ωB97M-V//r²SCAN+rVV10 gives MoO₂Cl₂ on the 2×1 reconstructed Si(100) surface terminated by one H per dimer atom (adsorbed without dissociation, 0.85/nm²) (remark: not checked against measurements; at best metastable, as a reacted form is lower in r2SCAN+rVV10) an adsorption energy, defined as E(adsorbate/surface) − E(surface) − E(free adsorbate) of -0.51 eV. rev-vdW-DF2 gives aniline adsorbed on bare NiAl(110) (adsorbed without dissociation, 1.08/nm²) (remark: the same calculation in r2SCAN+rVV10 missed its lab check) an adsorption energy, defined as E(adsorbate/surface) − E(surface) − E(free adsorbate) of -1.00 eV. RPBE-D3//r²SCAN+rVV10 predicts that InCl3 adsorbed on bare bixbyite In2O3(111) (coverage 0.56 per nm², intact) (remark: not checked against measurements; counts from the monomer, though the vapour can be largely dimers) has an adsorption energy, defined as E(adsorbate/surface) − E(surface) − E(free adsorbate) of -2.15 eV. optB88-vdW//rev-vdW-DF2 gives HI on Si-terminated MnP-type RhSi(011), axes b < a < c (remark: the same calculation in rev-vdW-DF2 missed its lab check; some starts fell apart, so it may be short-lived) an energy of adsorption (negative = exothermic) of -0.50 eV.